Computed values

Compound & Case & Functional & Remark & Result \\
\hline
a-Si$_{3}$N$_{4}$ with 4.3 NH$_{2}$/nm² and 4.3 NH/nm² & reaction [C3H6Cl2Si]H* + RuO4 → [C3H6Cl2Si]ORuO2(OH)* at a full inhibitor layer of trichloro(propyl)silane (bound by Si(nPr)Cl3 + H* → SiC3H7Cl2* + HCl; 2.6 per nm²), less one molecule per cell,, A = 1.16 nm² per cell & r2SCAN+rVV10 & not checked against measurements; from a constrained structure, not a true saddle; its edge-sharing tetrahedra may be unusually reactive; one patch of a glass that a learned potential made; the slab has a lower form & ΔE$_{TS}$ (vs. separated reactants) 0.09 eV; activation barrier relative to the adsorbed state 0.70 eV \\
non-crystalline Al$_{2}$O$_{3}$ with 7.2 surface OH groups per square nanometer & reaction [C6H5N]H* + MoCp2H2 → [C6H5N]MoH(C5H5)2* + H2 (MoCp2H2 = bis(cyclopentadienyl)dihydridomolybdenum) at a full inhibitor layer of aniline (bound by aniline + OH* → C6H6N* + H2O; 4.5 per nm²), A = 1.11 nm² per cell & r2SCAN+rVV10 & not checked against measurements; from a constrained structure, not a true saddle; one patch of a glass that a learned potential made; the slab has a lower form & ΔE$_{TS}$ (vs. separated reactants) 5.94 eV; activation barrier relative to the adsorbed state 6.45 eV \\
non-crystalline SiO$_{2}$ with 4.1 surface OH groups per square nanometer & reaction O-H* + MoO2Cl2 → O-MoO2Cl* + HCl at a full inhibitor layer of pyridine (bound by pyridine → pyridine*; 2.1 per nm²), less one molecule per cell,, A = 1.45 nm² per cell & r2SCAN+rVV10 & not checked against measurements; one patch of a glass that a learned potential made; the slab has a lower form & ΔE$_{TS}$ (vs. separated reactants) -0.21 eV; activation barrier relative to the adsorbed state 0.88 eV; final-state energy with products adsorbed, relative to reactants at infinite separation -0.32 eV; ΔE, separated reactants → separated products -0.02 eV \\
TiN(111), with a full layer of O in the places of the next N, and H on one O in three, carrying the product of O-H* + MoO2Cl2 → O-MoO2Cl* + HCl & reaction MoO2Cl* + H2 → MoHO2* + HCl, 0.93 nm² cell & optB88-vdW//r2SCAN+rVV10 & not checked against measurements; a structure isn't fully relaxed & ΔE$_{TS}$ (vs. separated reactants) 1.64 eV; final-state energy with products adsorbed, relative to reactants at infinite separation 1.10 eV; by-product desorption energy 0.34 eV \\
bare Mo(110) surface & reaction [C2H5O]* + Ru(EtCp)2 → EtCp* + [C2H5O]Ru(EtCp) (Ru(EtCp)2 = bis(ethylcyclopentadienyl)ruthenium) at a full inhibitor layer of ethanol (bound by EtOH → C2H5O* + ½ H2; 5.9 per nm²), less one molecule per cell,, A = 1.54 nm² per cell & optB88-vdW//r2SCAN+rVV10 & not checked against measurements; a lower path may exist; from a constrained structure, not a true saddle; the reference layer relaxed to a lower form & ΔE$_{TS}$ (vs. separated reactants) 3.63 eV; activation barrier relative to the adsorbed state 4.44 eV \\
amorphous silicon oxycarbide with 9% C and no H (modelled as Si42C10O64) & reaction Si-C + H2O → Si-OH + H-C of one molecule with one Si-C bond, at one 1.98 Å bond picked for a low product, with the attacked Si bonded to 3 O and 1 C, and the leaving C to 4 Si at angles of 108°, 108° and 120° to the bond & r2SCAN+rVV10 & barely checked against measurements; the glass is a bond-switching model; probably about 0.2 eV too low, to judge by coupled cluster on molecules; the highest of 3 saddles; a higher saddle may lie on the way & E$_{TS}$ (vs. free gas + empty glass) 0.53 eV \\
organosilicate glass (SiCOH) with CH3/Si = 2/3 (Si$_{27}$C$_{18}$O$_{45}$H$_{54}$ model) & reaction Si-O + HCl → Si-Cl + H-O of one molecule with one Si-O bond, site selected as typical, Si–O distance 1.62 Å, first shell of 4 O for the attacked Si and 2 Si for the leaving O, Si–O–Si = 145° & PBE0-D3(BJ) on r2SCAN+rVV10 geometries & barely checked against measurements; the glass is a bond-switching model; probably about 0.2 eV too low, to judge by coupled cluster on molecules & E$_{TS}$ (vs. free gas + empty glass) 1.31 eV; barrier to reaction from the molecule's energetically most favourable state beside the bond 1.67 eV \\
non-crystalline HfO$_{2}$ with 6.7 surface OH groups per square nanometer & reaction O-[C4H12NSi]* + Hf(MeCp)2Me(OMe) → O-Hf(MeCp)2(OMe)* + [C4H12NSi]Me (Hf(MeCp)2Me(OMe) = methoxo(methyl)bis(methylcyclopentadienyl)hafnium) at a full inhibitor layer of bis(dimethylamino)dimethylsilane (bound by SiMe2(NMe2)2 + H* → SiC4H12N* + C2H7N; 1.7 per nm²), less one molecule per cell,, A = 1.19 nm² per cell & HSE06-D3(BJ)//r2SCAN+rVV10 & not checked against measurements; an unconfirmed saddle; one patch of a glass that a learned potential made; other bonds change too & ΔE$_{TS}$ (vs. separated reactants) 1.58 eV; activation barrier relative to the adsorbed state 3.24 eV \\
bare W(110) surface & reaction Hf(OtBu)4 → C16H35HfO4* + H* (by C-H scission; Hf(OtBu)4 = tetrakis(tert-butoxo)hafnium) at a full inhibitor layer of butanethiol (bound by BuSH → C4H9* + S* + ½ H2; 2.7 per nm²), less one molecule per cell,, A = 1.48 nm² per cell & r2SCAN+rVV10 & not checked against measurements & ΔE$_{TS}$ (vs. separated reactants) -0.38 eV; activation barrier relative to the adsorbed state 0.87 eV; ΔE$_{TS}$, inhibited minus uninhibited surface, each at its best site 2.53 eV; final-state energy with products adsorbed, relative to reactants at infinite separation -1.66 eV \\
LaAlO$_{3}$ (amorphous) & reaction La-O + NH3 → La-NH2 + H-O of one molecule with one La-O bond, search over bonds of this kind, lowest result & r2SCAN on r2SCAN+rVV10 geometries & barely checked against measurements; a learned potential made the glass; probably about 0.2 eV too low, to judge by coupled cluster on molecules; the search is unsure in glasses with a metal; the attacked bond doesn't fully break & E$_{TS}$ (vs. free gas + empty glass) -0.16 eV \\
hydroxylated m-ZrO$_{2}$($\bar{1}$11), bridging OH coverage 4.5 nm⁻² & reaction O-[C5H13O2Si]* + MoO2Cl2 → O-MoO2Cl* + [C5H13O2Si]Cl* at a full inhibitor layer of trimethoxy(propyl)silane (bound by Si(nPr)(OMe)3 + H* → SiC5H13O2* + CH4O; 2.3 per nm²), less one molecule per cell,, A = 1.33 nm² per cell & HSE06-D3(BJ)//r2SCAN+rVV10 & not checked against measurements & ΔE$_{TS}$ (vs. separated reactants) -0.42 eV; activation barrier relative to the adsorbed state 2.27 eV; final-state energy with products adsorbed, relative to reactants at infinite separation -1.61 eV \\
Cu$_{2}$O(100) slab with 5.6 bridge-bonded OH per nm² (native Cu oxide model) & reaction O-H* + Hf(NMe2)4 → O-Hf(NMe2)3* + HNMe2 (Hf(NMe2)4 = tetrakis(dimethylamido)hafnium) at a full inhibitor layer of bis(dimethylamino)dimethylsilane (bound by SiMe2(NMe2)2 + H* → SiC4H12N* + C2H7N; 1.4 per nm²), A = 1.43 nm² per cell & optB88-vdW//r2SCAN+rVV10 & not checked against measurements; an unconfirmed saddle & ΔE$_{TS}$ (vs. separated reactants) -0.55 eV; activation barrier relative to the adsorbed state 0.58 eV \\
organosilicate glass (SiCOH) with CH3/Si = 1/3 (Si$_{30}$C$_{10}$O$_{55}$H$_{30}$ model) & reaction Si-O + HCl → Si-Cl + H-O of one molecule with one Si-O bond, one site chosen for a low-lying TS, d(Si–O) = 1.62 Å, ∠Si–O–Si = 122°, 4 O on the attacked Si, 2 Si on the leaving O & rev-vdW-DF2 on r2SCAN+rVV10 geometries & barely checked against measurements; the glass is a bond-switching model; probably about 0.2 eV too low, to judge by coupled cluster on molecules & E$_{TS}$ (vs. free gas + empty glass) 0.78 eV; barrier to reaction from the molecule's energetically most favourable state beside the bond 1.20 eV \\
non-crystalline TiO$_{2}$ with 4.1 surface OH groups per square nanometer & reaction [C4H10O3P]* + Ru(tmm)(CO)3 → [C4H10O3P]Ru(tmm)(CO)2* + CO (Ru(tmm)(CO)3 = tricarbonyl(trimethylenemethane)ruthenium) at a full inhibitor layer of butylphosphonic acid (bound by BuPO3H2 + OH* → PC4H10O3* + H2O; 3.4 per nm²), less one molecule per cell,, A = 1.46 nm² per cell & r2SCAN+rVV10 & not checked against measurements; a lower path may exist; a spectator ligand has slipped on or left its metal; from a constrained structure, not a true saddle; one patch of a glass that a learned potential made; the constraint may raise the top; the reference layer relaxed to a lower form; the true top may be higher & ΔE$_{TS}$ (vs. separated reactants) 1.42 eV; activation barrier relative to the adsorbed state 1.96 eV \\
bare Ru(0001) & reaction [C5H6O2]H* + Ru(dmpd)2 → [C5H6O2]Ru(dmpd)* + Hdmpd (Ru(dmpd)2 = bis(2,4-dimethylpentadienyl)ruthenium) at a full inhibitor layer of acetylacetone (enol) (bound by Hacac → C5H7O2* + ½ H2; 2.5 per nm²), less one molecule per cell,, 1.57 nm² cell & r2SCAN+rVV10 & not checked against measurements; from a constrained structure, not a true saddle & ΔE$_{TS}$ (vs. separated reactants) 0.66 eV; activation barrier relative to the adsorbed state 1.75 eV \\
native-oxide model for ruthenium consisting of a disordered RuO$_{2}$ layer on Ru(0001) with 3.8 OH per square nanometre & reaction MoCl5 → MoCl4* + Cl*, A = 1.57 nm² per cell & r2SCAN+rVV10 & this method missed its lab check on barriers; a lower path may exist; one patch of a glass that a learned potential made; other bonds change too & ΔE$_{TS}$ (vs. separated reactants) -2.25 eV \\
amorphous TiSi2O6 & reaction Ti-O + H2O → Ti-OH + H-O of one molecule with one Ti-O bond, lowest found in a search over such bonds & r2SCAN+rVV10 & barely checked against measurements; a learned potential made the glass; probably about 0.2 eV too low, to judge by coupled cluster on molecules; the search is unsure in glasses with a metal & E$_{TS}$ (vs. free gas + empty glass) -0.59 eV \\
AlN(0001), with NH2 on three in four of the top Al atoms and NH3 on the rest & reaction N-H* + MoO2Cl2 → N-MoOCl2(OH)*, 1.00 nm² cell & HSE06-D3(BJ)//r2SCAN+rVV10 & r2SCAN+rVV10 missed its lab check on barriers; a higher saddle may lie on the way; other bonds change too; the polar slab has an unscreened field & ΔE$_{TS}$ (vs. separated reactants) -0.61 eV \\